DFT results

crystal & symmetry & system & theory & lattice constant a [Å] & length of lattice vector c [Å] & mean distance between the dopant and its 6 nearest neighbours [Å] & volume change per atom [%] \\
\hline
anti-CdCl2-type cesium oxide & No. 166 & N on the O site (N(O)), 8.33% N & PBEsol & 4.143 & 20.85 & 2.914 & 1.951 \\